Computed values

1. KTlVCl4 in I4mm: r²SCAN+U+rVV10 electron density-of-states effective mass 2.9 m0, Nc at 300 K 1.3e+20 cm^-3, separation between the lowest conduction band and the next one of the same spin 0.05 eV, hole effective mass mp* 7.6 m0, hole DOS mass mdh 8.6 m0, NV (300 K) 6.3e+20 cm^-3
2. AgGeF5 in C2/c: r²SCAN electron density-of-states effective mass 0.55 m0, Nc at 300 K 1e+19 cm^-3, energy separation to the next conduction band 3.52 eV, hole effective mass mp* 27 m0, hole DOS mass mdh 28 m0, NV (300 K) 3.7e+21 cm^-3
3. GaAl3N4 in P-43m: r²SCAN electron density-of-states effective mass 1.0 m0, Nc at 300 K 2.6e+19 cm^-3, energy separation to the next conduction band 0.00 eV, hole effective mass mp* 1.3 m0, hole DOS mass mdh 7.9 m0, NV (300 K) 5.6e+20 cm^-3
4. C28H22CuN4O6 in P-1: r²SCAN+rVV10 electron density-of-states effective mass 13 m0, Nc at 300 K 1.1e+21 cm^-3, separation between the lowest conduction band and the next one of the same spin 0.02 eV, energy offset to the CBM of the other spin channel 0.01 eV, hole DOS mass mdh 9.2 m0, NV (300 K) 7e+20 cm^-3
5. Rb3Sr2PaS6 in C2/m: r²SCAN+rVV10 electron density-of-states effective mass 21 m0, Nc at 300 K 2.5e+21 cm^-3, energy separation to the next conduction band 0.17 eV, hole effective mass mp* 3.0 m0, hole DOS mass mdh 6.9 m0, NV (300 K) 4.6e+20 cm^-3
6. CsHfPS5 in P-1: r²SCAN+rVV10 electron density-of-states effective mass 3.7 m0, Nc at 300 K 1.8e+20 cm^-3, energy separation to the next conduction band 0.35 eV, hole effective mass mp* 3.0 m0, hole DOS mass mdh 3.6 m0, NV (300 K) 1.7e+20 cm^-3
7. Tl2FeCl3F in Immm: r²SCAN+U+rVV10 electron density-of-states effective mass 1.0 m0, Nc at 300 K 2.7e+19 cm^-3, separation between the lowest conduction band and the next one of the same spin 0.68 eV, hole effective mass mp* 1.6 m0, hole DOS mass mdh 2.8 m0, NV (300 K) 1.2e+20 cm^-3
8. RbNa2CuS2 in I4/mmm: r²SCAN+rVV10 electron density-of-states effective mass 0.39 m0, Nc at 300 K 6.2e+18 cm^-3, energy separation to the next conduction band 1.85 eV, hole effective mass mp* 2.3 m0, hole DOS mass mdh 5.0 m0, NV (300 K) 2.8e+20 cm^-3
9. Na2HgThS4 in P2/m: r²SCAN electron density-of-states effective mass 0.36 m0, Nc at 300 K 5.3e+18 cm^-3, energy separation to the next conduction band 0.63 eV, hole effective mass mp* 1.2 m0, hole DOS mass mdh 2.5 m0, NV (300 K) 9.8e+19 cm^-3
10. YTa3O9 in P21/m: r²SCAN electron density-of-states effective mass 1.3 m0, Nc at 300 K 3.7e+19 cm^-3, energy separation to the next conduction band 0.12 eV, hole effective mass mp* 3.1 m0, hole DOS mass mdh 9.5 m0, NV (300 K) 7.3e+20 cm^-3
11. Mn2SnF6 in C2/m: r²SCAN+U electron density-of-states effective mass 2.1 m0, Nc at 300 K 7.4e+19 cm^-3, separation between the lowest conduction band and the next one of the same spin 1.22 eV, hole effective mass mp* 2.9 m0, hole DOS mass mdh 4.4 m0, NV (300 K) 2.3e+20 cm^-3
12. CuAuAl2S4 in I-42m: r²SCAN electron density-of-states effective mass 0.23 m0, Nc at 300 K 2.7e+18 cm^-3, energy separation to the next conduction band 1.26 eV, hole effective mass mp* 1.2 m0, hole DOS mass mdh 2.0 m0, NV (300 K) 6.8e+19 cm^-3
13. Zn3(BO3)2 in C2/c: r²SCAN electron density-of-states effective mass 0.44 m0, Nc at 300 K 7.4e+18 cm^-3, energy separation to the next conduction band 1.19 eV, hole effective mass mp* 4.4 m0, hole DOS mass mdh 5.2 m0, NV (300 K) 3e+20 cm^-3
14. Tl3Re2NBr10 in I4/mmm: r²SCAN+rVV10 electron density-of-states effective mass 4.6 m0, Nc at 300 K 2.5e+20 cm^-3, separation between the lowest conduction band and the next one of the same spin 0.00 eV, hole effective mass mp* 5.1 m0, hole DOS mass mdh 5.2 m0, NV (300 K) 3e+20 cm^-3
15. Np2ONS in P3m1: r²SCAN electron density-of-states effective mass 13 m0, Nc at 300 K 1.1e+21 cm^-3, separation between the lowest conduction band and the next one of the same spin 0.04 eV, energy offset to the CBM of the other spin channel 0.36 eV, hole effective mass mp* 47 m0, hole DOS mass mdh 34 m0
16. Li3Ba2NbN4 in C2/c: r²SCAN electron density-of-states effective mass 4.5 m0, Nc at 300 K 2.4e+20 cm^-3, energy separation to the next conduction band 0.00 eV, hole effective mass mp* 2.8 m0, hole DOS mass mdh 6.8 m0, NV (300 K) 4.4e+20 cm^-3
17. CsMnI2Cl in P4/mmm: r²SCAN+U+rVV10 electron density-of-states effective mass 0.30 m0, Nc at 300 K 4e+18 cm^-3, separation between the lowest conduction band and the next one of the same spin 0.83 eV, hole effective mass mp* 1.0 m0, hole DOS mass mdh 1.5 m0, NV (300 K) 4.5e+19 cm^-3
18. C28H38Cl2Cu2N2P2PtS2 in P-1: r²SCAN+rVV10 electron density-of-states effective mass 3.9 m0, Nc at 300 K 1.9e+20 cm^-3, energy separation to the next conduction band 0.42 eV, hole effective mass mp* 2.8 m0, hole DOS mass mdh 4.1 m0, NV (300 K) 2.1e+20 cm^-3
19. C13H13NO2 in P21: r²SCAN+rVV10 electron density-of-states effective mass 2.9 m0, Nc at 300 K 1.3e+20 cm^-3, energy separation to the next conduction band 0.04 eV, hole effective mass mp* 4.3 m0, hole DOS mass mdh 3.9 m0, NV (300 K) 1.9e+20 cm^-3
20. Rb2TmYSe4 in P2/m: r²SCAN+rVV10 electron density-of-states effective mass 1.1 m0, Nc at 300 K 3e+19 cm^-3, energy separation to the next conduction band 0.01 eV, hole effective mass mp* 0.71 m0, hole DOS mass mdh 1.4 m0, NV (300 K) 4.4e+19 cm^-3
21. Cs2ReBr4Cl2 in C2/m: r²SCAN+rVV10 electron density-of-states effective mass 12 m0, Nc at 300 K 9.9e+20 cm^-3, separation between the lowest conduction band and the next one of the same spin 0.00 eV, hole effective mass mp* 4.7 m0, hole DOS mass mdh 6.5 m0, NV (300 K) 4.2e+20 cm^-3
22. CH3N2ORb in Pbca: r²SCAN+rVV10 electron density-of-states effective mass 0.67 m0, Nc at 300 K 1.4e+19 cm^-3, energy separation to the next conduction band 0.46 eV, hole effective mass mp* 9.5 m0, hole DOS mass mdh 13 m0, NV (300 K) 1.2e+21 cm^-3
23. Ba3Ho2Cu2PtO10 in C2/m: r²SCAN electron density-of-states effective mass 22 m0, Nc at 300 K 2.6e+21 cm^-3, separation between the lowest conduction band and the next one of the same spin 1.18 eV, hole effective mass mp* 6.4 m0, hole DOS mass mdh 5.5 m0, NV (300 K) 3.3e+20 cm^-3
24. MoSeBr in F-43m: r²SCAN electron density-of-states effective mass 1.8 m0, Nc at 300 K 5.9e+19 cm^-3, energy separation to the next conduction band 0.68 eV, hole effective mass mp* 11 m0, hole DOS mass mdh 26 m0, NV (300 K) 3.4e+21 cm^-3